{"compound": "sapphire (alumina)", "system": "silver substituting for aluminum, total magnetization (μB): 1 for q = +1, 2 for q = 0", "method": "DD-r²SCAN", "remark": "such values missed their lab check", "full width at half maximum of the emission band at 0 K for electron capture at charge +1 [eV]": 0.75, "emission FWHM at 0 K for hole capture in charge state 0 [eV]": 0.62}
{"compound": "Aurivillius-phase strontium bismuth tantalate", "space_group": "#36", "system": "platinum substituting for strontium", "method": "r²SCAN with HSE06 band edges", "zero-phonon energy for electron capture at a centre of charge +2 [eV]": 2.10, "relaxation energy E_rel (electron capture, initial charge +2) [eV]": 1.87, "classical energy barrier to non-radiative electron capture by the defect in charge state +2 [eV]": 0.01}